1. AgAlZr(110) surface in Cmcm, no. 63, 9.1-Å-thick slab: HISS calculated band gap 0.00 eV
2. La2Co2Ge2N in C2/m, (010) surface, 5.9 Å film: HSE06 hybrid DFT (remark: doubtful: it includes the strain energy of another functional's geometry) surface energy 1.42 J/m²
3. Cs$_{2}$F$_{4}$V(001) surface in I4/mmm, no. 139, 14.6-Å-thick slab: vdW-DF-C09 (remark: not the ground state; doubtful: it includes the strain energy of another functional's geometry) surface energy 0.25 J/m²
4. In$_{2}$MgZr$_{9}$ in P4/mmm, no. 123, neutral H in an interstitial position, cell size N$_{atoms}$ = 24: r2SCAN meta-GGA maximum host-atom displacement 0.018 Å
5. AsB$_{2}$P in P-4m2, no. 115: HSE06 hybrid DFT cell volume per atom 12.5 Å³ per atom
6. HNi$_{2}$ in P-3m1, no. 164, neutral Ni vacancy, in the nickel-rich limit, using a cell of 27 atoms: r2SCAN meta-GGA E$_{f}$ 0.77 eV
7. In$_{4}$S$_{3}$Se$_{3}$(100) surface in C2, no. 5, 19.6-Å-thick slab: DFT (PBEsol) E$_{vac}$ − E$_{CBM}$ 5.47 eV
8. NbSbTiZr in I4/mmm, no. 139: HSE06 hybrid DFT mean density of states in a window of roughly ±0.4 eV centred on E$_{F}$ 0.528 states/eV per atom, polycrystalline shear modulus in the Voigt-Reuss-Hill approximation 71.11 GPa, aggregate Young's modulus Y (VRH) 181.5 GPa, Hill-averaged Poisson ratio 0.276, longitudinal wave speed c$_{L}$ in a polycrystal 5.512 km/s, aggregate shear-wave velocity V$_{S}$ 3.066 km/s
9. C$_{2}$TeY$_{4}$(11-20) surface in R-3m, no. 166, 3.7-Å-thick slab: r2SCAN meta-GGA work function φ 2.32 eV
10. monoclinic Ga₂SSeTe(010) surface in Cm, 3.9 Å thick film: DFT (PBEsol) surface energy 0.30 J/m²
11. IrPd5 in Amm2: PET-OMat-S (machine-learned potential) bulk modulus B$_{0}$ 184 GPa
12. CoIr$_{3}$ in R-3m, no. 166: BEEF-vdW net magnetic moment μ 0.42 Bohr magnetons per atom
13. Bi$_{8}$Pd$_{3}$Pt(0001) surface in R-3, no. 148, 7.8-Å-thick slab: DFT (PBEsol) work function φ 4.12 eV
14. BrHSZr in R3m, no. 160, two-dimensional crystal, number of layers: 4: r2SCAN+D3(BJ) cleavage energy E$_{cl}$ 0.61 J/m²
15. BCRhY in P4/nmm, no. 129, substitutional Si on the C site, substitution level 1/8: r2SCAN+D3(BJ)-ATM mean density of states in a window of roughly ±0.4 eV centred on E$_{F}$ 0.303 states/eV per atom
16. perovskite BaHfS$_{3}$(001) surface, 10.4-Å-thick slab: HSE06 hybrid DFT (remark: doubtful: the cells may differ in a second way, such as a distortion that only some of them made, so their differences needn't come from the stated change) calculated band gap 1.99 eV
17. BaFS(100) surface in C2/m, no. 12, 8.8-Å-thick slab: r2SCAN meta-GGA surface energy 0.71 J/m²
18. LaLiSn$_{2}$(001) surface in Cmcm, no. 63, 11.3-Å-thick slab: r2SCAN+SOC (remark: doubtful: it includes the strain energy of another functional's geometry) surface energy 0.68 J/m²
19. AgMo$_{5}$NbPt in Pmm2, no. 25: r2SCAN+rVV10+SOC mean density of states in a window of roughly ±0.4 eV centred on E$_{F}$ 0.952 states/eV per atom
20. Au$_{2}$MnSn$_{6}$ in Immm, no. 71: DFT (PBEsol) (remark: without LO-TO splitting) highest optical phonon frequency at Γ 190 cm^-1
21. AlNi$_{3}$Pd$_{3}$Pt in C2/c, no. 15: r2SCAN meta-GGA calculated band gap 0.00 eV
22. CaCuO$_{2}$ in Cmmm, no. 65: GAM cell volume per atom 12.5 Å³ per atom
23. Y3ZrO in R-3m, W substituting for Zr, 1 in 7: r2SCAN-L (remark: doubtful: it includes the strain energy of another functional's geometry) substitutional energy 1.21 eV
24. MgO in Fm-3m, Ga substituting for Mg, 12.5% Ga: TASK (remark: doubtful) total spin magnetic moment of the cell 0.915 Bohr magnetons, largest on-site spin moment 0.394 Bohr magnetons